Calculated properties

When Ta3Nb2O11BrF [P1] is calculated with r2SCAN+D4, the enthalpy of formation is -2.88 eV per atom. We ran r2SCAN meta-GGA on Ba6ZnSnON [P2] and found that its enthalpy of formation is -0.98 eV per atom. We ran r2SCAN+rVV10 on Ba3NF3 [R-3] and found that its enthalpy of formation is -2.88 eV per atom. We ran r2SCAN+rVV10 on the indium niobium oxide InNb3O8 [P-1] and found that its enthalpy of formation is -2.65 eV per atom.